Calculated properties

Crystal & Space group & Case & Method & Calculated bandgap [eV] \\
\hline
ordered Rb0.4K0.6Cl & C2/m, monoclinic & +2.4% isotropic strain within the (010) plane & HSE06 & 6.21 \\
cubic GaMo4Se8 & - & - & HSE03 & 0.00 \\
ordered In0.25Ga0.25Al0.5N & P3m1, trigonal & +1% uniaxial strain parallel to [0001] & GW (G0W0 from PBE) & 2.02 \\
Zn5CdS5Se & P3m1, trigonal & +2% isotropic strain within the (11-20) plane & PBEsol+U & 1.05 \\
In2Mg2O5 & P6_3/mmc, hexagonal & - & PBE & 1.41 \\
Mg3S2Se & P3m1, trigonal & 3 GPa & PBE0 & 4.66 \\
ZrPCl & P3m1, trigonal & - & HSE06 & 2.43 \\
ordered Cd0.5Zn0.5S & P-4m2, tetragonal & - & HSE06@PBE & 2.64 \\
GaScSb2 & P3m1, trigonal & - & rSCAN & 0.64 \\
Sn2CuAu & P3m1, trigonal & -3.6% isotropic strain within the (0001) plane & optB88-vdW & 0.00 \\
NiTaGeSi & Pmn2_1, orthorhombic & - & LAK & 0.00 \\
GeZnO2 & Pmn2_1, orthorhombic & - & LDA & 1.69 \\